r2SCAN gives Cl substituting for Co at the coincidence interface of Si-terminated CoSi2(111) with Ta-terminated WC-type TaN(0001) (one solute atom per 0.86 nm², matched at 7:12 surface cells, rotated by 10.9°, TaN strained by -2.2% and -2.2%) (remark: not checked against measurements; an idealized interface, with no sites tried inside the TaN; the solute relaxes over 1 Å off that site) a segregation energy from a substitutional site in bulk CoSi2 (negative if bound) (most stable site) of -0.26 eV.